Computed values

r2SCAN predicts that GaN (wurtzite), Zn content 8.33% and Hf content 8.33% of cation sites ((0001) epitaxial film, -2% biaxial strain, alloy modeled by one Ga40Zn4Hf4N48 SQS) (remark: not checked against measurements) has a unit-cell edge length a of 3.163 Å and a lattice constant c of 5.269 Å. PBEsol gives polar orthorhombic (Pca21) Hf0.5Zr0.5O2 with W on 12.5% of the cation sites and compensating vacancies on 6.25% of the cation sites (stress-free, one quasi-random Zr14Hf12W4O64 cell) (remark: not checked against measurements; the polar phase is strongly distorted) a unit-cell edge length a of 5.402 Å, a unit-cell dimension along the b axis of 4.982 Å and a lattice constant c of 5.090 Å.